Mo(110) with 3.6 F/nm² on the terrace, etch step *MoOF3 + *F → MoOF4(g) (the Mo is an adatom, and takes F from the terrace), 1.12 nm² cell by rev-vdW-DF2//r2SCAN+rVV10 (remark: not checked against measurements) → reaction energy to the adsorbed product in its lowest form found 0.45 eV
decomposition of surface-bound CHCCHC to 2 surface-bound CHC fragments on the Ru(0001) facet by r2SCAN+rVV10//rev-vdW-DF2 (remark: not checked against measurements) → reaction energy relative to isolated adsorbed species, without coadsorbate interactions -0.11 eV